compound  symmetry  experiment  theory  shear modulus [GPa]  Young's modulus [GPa]
BNH  Cmcm  -  r²SCAN+rVV10  28  70
NaSrHgBi  P4/nmm  -  r²SCAN+rVV10  22  52
MoB2  R-3m  MoB2 (phase not stated): Young's modulus = 569 GPa  r2SCAN meta-GGA  202  498
Al2SeO6  Pnnm  -  r2SCAN meta-GGA  119  291
Co2Al5  P63/mmc  -  r2SCAN meta-GGA  95  231
Al3Ti8O16  P-4m2  -  r2SCAN meta-GGA  77  201
Tb4Ti3O12  P-1  -  r2SCAN meta-GGA  85  221
TiCoRuAl  F-43m  -  DFT (PBEsol)  126  318
Na4B5C5  Cm  -  r2SCAN meta-GGA  76  191
BeBO3  P21/c  -  r2SCAN meta-GGA  40  103
Ti4Ta5O  Immm  -  r2SCAN meta-GGA  50  135
CrB-type HfAl  Cmcm  -  r2SCAN meta-GGA  82  201
Ga4As3N  P-43m  -  r2SCAN meta-GGA  52  130
Cu2AlO4  P2/m  -  r²SCAN+U  49  118
HfNb4N  P4/nmm  -  r2SCAN meta-GGA  39  110
kesterite Ag2ZnSnTe4  -  -  r²SCAN+rVV10  15  41
In3SnO6  R3  -  r²SCAN+rVV10  58  155
Zr7Al4C10  P-3m1  -  r2SCAN meta-GGA  155  373
Ru6Ag6ZnAlGe2Si2  P4mm  -  DFT (PBEsol)  71  188
Sc20Zr7N26  R-3m  -  r2SCAN meta-GGA  167  400
YZr2N3  P4/nmm  -  r2SCAN meta-GGA  147  361
Bi4GeTe7  P-3m1  -  r2SCAN meta-GGA  15  37
MgSnAsP  Cc  -  r2SCAN meta-GGA  27  71
Lu2MoO6  C2/c  -  r²SCAN+U  58  152
TaO  Pm-3m  -  r2SCAN meta-GGA  180  446
FeBe4B  R3m  -  DFT-LDA  143  348
marcasite-type FeP2  Pnnm  -  r2SCAN meta-GGA  170  392
CsTi3GeBi4  P6/mmm  -  r2SCAN meta-GGA  15  38
Ti2Mo9Tc  P-3m1  -  r2SCAN meta-GGA  109  285
PbCu2WO6  Cmcm  -  r²SCAN+U  34  89
NiCuSi  P63/mmc  -  r2SCAN meta-GGA  60  163
LiInP2  P-421m  -  r²SCAN+rVV10  25  62